Calculated properties

Q: What does r2SCAN+rVV10 give for P21/c As2S3 (010) covered by I-42d MgSiAs2 (101)?
A: The work of separation is 0.61 J/m², the shortest distance across is 2.46 Å and the interface dipole is -0.55 eV.

Q: What does r2SCAN+rVV10 give for R-3c LaAlO3(10-14) on P-4m2 InGaSb2(100) [zincblende (110)]?
A: The work of separation is 0.75 J/m², the shortest distance across is 1.93 Å and the interface dipole is -1.01 eV.

Q: What does r2SCAN+rVV10 give for P63/mmc RhTe (10-10) covered by P63/mmc Ru (0001)?
A: The work of separation is 2.40 J/m², the shortest distance across is 2.52 Å and the contact potential is 0.34 eV.

Task: estimate the r2SCAN+rVV10 result for Ba (110)/Pd2Si (11−21) (Fe2P type) (remark: this method failed its lab check).
Answer: work of separation 2.07 J/m², work of adhesion (at most twice the metal's surface energy) 0.80 J/m² and contact angle 0 degrees

Q: What does r2SCAN+rVV10 give for P4/nmm LaCuOSe (102) covered by P-4m2 AlInP2 (100) [zincblende (110)]?
A: The work of separation is 1.06 J/m², the shortest distance across is 1.79 Å and the interface dipole is 1.32 eV.

Q: What does r2SCAN+rVV10 give for Pnnm RuSb2(110) on Ia-3 Dy2O3(110)?
A: The work of separation is 0.95 J/m², the shortest distance across is 2.08 Å and the interface dipole is 1.39 eV.

Task: estimate the r2SCAN+rVV10 result for Pnma ScAlO3 (100) covered by Pa-3 MgTe2 (110).
Answer: work of separation 1.15 J/m², shortest distance across 2.06 Å and interface dipole 1.30 eV

Q: What does r2SCAN+rVV10 give for R-3m RbHoSe2 (0001) covered by Immm Sr2PdO3 (001)?
A: The work of separation is 0.31 J/m², the shortest distance across is 2.87 Å and the interface dipole is 0.95 eV.

Task: estimate the r2SCAN+rVV10 result for Fm-3m NbC (100) covered by Im-3m Ta (110).
Answer: work of separation 4.52 J/m², shortest distance across 2.17 Å and contact potential 1.25 eV

Task: estimate the r2SCAN+rVV10 result for Mg (0001)/Ti2N (101) (anti-rutile type).
Answer: work of separation 2.04 J/m², work of adhesion (at most twice the metal's surface energy) 1.33 J/m², contact angle 0 degrees and spacing 2.05 Å

Q: What does r2SCAN+rVV10 give for P-421c Pd4S (001) covered by R-3m Sb (0001)?
A: The work of separation is 2.28 J/m², the shortest distance across is 2.59 Å and the contact potential is -0.54 eV.

Q: What does r2SCAN+rVV10 give for Pm-3m VRh3 (100) covered by Pm-3m YPt3 (100)?
A: The work of separation is 5.22 J/m², the shortest distance across is 2.61 Å and the contact potential is 0.07 eV.

Q: What does r2SCAN+rVV10 give for Pna21 CdP2 (010) covered by R-3c TeO3 (01-12)?
A: The work of separation is 2.27 J/m², the shortest distance across is 1.59 Å and the interface dipole is 3.70 eV.

Task: estimate the r2SCAN+rVV10 result for Fe(110) on ZrO2(001) (tetragonal zirconia structure) (remark: this method failed a lab check: a work of adhesion's change between two substrates).
Answer: work of separation 1.82 J/m², work of adhesion (at most twice the metal's surface energy) 1.82 J/m² and contact angle 111 degrees
Experiment gives Fe on ZrO2 a work of adhesion of 1.37 J/m² (liquid metal, in Ar + H2, sessile drop contact angle).

Task: estimate the r2SCAN+rVV10 result for P-4m2 AlInP2(112) [zincblende (110)] on I-42d CuBSe2(101).
Answer: work of separation 1.11 J/m², shortest distance across 2.15 Å and interface dipole 0.03 eV

Q: What does r2SCAN+rVV10 give for R-3m Bi2Te3 (0001) covered by I4/mmm BaO2 (001)?
A: The work of separation is 0.33 J/m², the shortest distance across is 3.40 Å and the interface dipole is -0.19 eV.

Q: What does r2SCAN+rVV10 give for Ta(110) on In2O3(110) (bixbyite structure) (remark: this method failed its lab check)?
A: The work of separation is 3.30 J/m², the work of adhesion (at most twice the metal's surface energy) is 3.30 J/m² and the contact angle is 81 degrees.

Task: estimate the r2SCAN+rVV10 result for R-3m CaCN2 (01-12) covered by I-42d CuBSe2 (101).
Answer: work of separation 0.60 J/m², shortest distance across 2.00 Å and interface dipole 1.03 eV

Q: What does r2SCAN+rVV10 give for P4/nmm ZrS (001) covered by P63/mcm Ta5N6 (10-10)?
A: The work of separation is 2.42 J/m², the shortest distance across is 2.41 Å and the contact potential is 0.62 eV.

Task: estimate the r2SCAN+rVV10 result for I41/a BaAu2O4(100) on Pmn21 Cu2HgSiSe4(110).
Answer: work of separation 1.20 J/m², shortest distance across 1.86 Å and interface dipole 0.01 eV

Q: What does r2SCAN+rVV10 give for Fm-3m NbC(100) on P212121 Ag2GeO3(001) (remark: this method failed a lab check: work of separation)?
A: The work of separation is 1.78 J/m².

Task: estimate the r2SCAN+rVV10 result for Ag(111) on TiO2(001) (brookite structure) (remark: this method failed a lab check: a work of adhesion's change between two substrates).
Answer: work of separation 0.78 J/m², work of adhesion (at most twice the metal's surface energy) 0.78 J/m² and contact angle 112 degrees

Task: estimate the r2SCAN+rVV10 result for F-43m GaP (111)B covered by R-3m YOF (0001).
Answer: work of separation 0.53 J/m², shortest distance across 1.89 Å and interface dipole -0.61 eV

Q: What does r2SCAN+rVV10 give for P63/mmc Ti2AlC (0001) covered by Pnma PtSi (100)?
A: The work of separation is 4.39 J/m², the shortest distance across is 2.39 Å and the contact potential is 0.32 eV.

Q: What does r2SCAN+rVV10 give for Cmc21 Sr2Nb2O7 (010) covered by R-3c AlF3 (10-14)?
A: The work of separation is 0.97 J/m², the shortest distance across is 1.95 Å and the interface dipole is 4.63 eV.

Task: estimate the r2SCAN+rVV10 result for CuZn(110) on Al-ended LiAlO2(101) (γ-LiAlO2 structure) (remark: this method failed a lab check: a work of adhesion's change between two substrates).
Answer: work of separation 1.20 J/m², work of adhesion (at most twice the metal's surface energy) 1.20 J/m² and contact angle 105 degrees

Task: estimate the r2SCAN+rVV10 result for Ti (0001)/ZrO2 (101) (tetragonal zirconia structure) (remark: this method failed its lab check).
Answer: work of separation 2.76 J/m², work of adhesion (at most twice the metal's surface energy) 2.76 J/m² and contact angle 82 degrees

Q: What does r2SCAN+rVV10 give for Cmcm LaRh(010) on R-3 La4Ti3O12(0001) (remark: this method failed a lab check: work of separation)?
A: The work of separation is 1.61 J/m².

Task: estimate the r2SCAN+rVV10 result for Fm-3m Mg2Si(110) on P21/m ZrS3(001).
Answer: work of separation 0.91 J/m², shortest distance across 2.33 Å and interface dipole -1.34 eV

Q: What does r2SCAN+rVV10 give for Fm-3m MgSe (100) covered by P4/mmm CoPt (001) (remark: this method failed a lab check: work of separation)?
A: The work of separation is 1.58 J/m².

Task: estimate the r2SCAN+rVV10 result for R-3m B6P (10-11) covered by I4/mcm Ta2Ni (211) (remark: this method failed a lab check: work of separation).
Answer: work of separation 4.47 J/m²

Q: What does r2SCAN+rVV10 give for F-43m CdSe (100) covered by P4/nmm BiOF (001)?
A: The work of separation is 0.45 J/m², the shortest distance across is 2.35 Å and the interface dipole is -0.62 eV.